DFT results

r²SCAN+rVV10 run on monoclinic K2TlPaSe4 (#10) finished: rate of change of the band gap with pressure = -86.4 meV/GPa, computed volume deformation potential of the band gap aV = 2.58 eV, computed hydrostatic deformation potential of the lowest direct gap (dE/d ln V) = 2.25 eV, incompressibility K = 29.9 GPa
r2SCAN run on tetragonal MgCu2Si2 (#139) finished: mean Bader atomic volume of magnesium = 6.3 Å3, mean Bader atomic volume of copper = 14.4 Å3, mean Bader atomic volume of silicon = 19.6 Å3
r2SCAN run on tetragonal Zr3Au2Zn (#123) finished: ρλ figure of merit along the worst transport axis = 83.3 ×10⁻¹⁶ Ω m²
r²SCAN+rVV10 run on cubic Fr2KGdI6 (#225) finished: m(Gd) = 7.00 μ_B